[r2SCAN+rVV10] monolayer GeS (SnS type), at +2% strain along the zigzag axis with the other axis held, relaxed from a polar start (remark: not checked against measurements): shortest Ge-S distance (Ge with 5 neighbors) = 2.40 Å, longest Ge-S distance (Ge with 5 neighbors) = 3.51 Å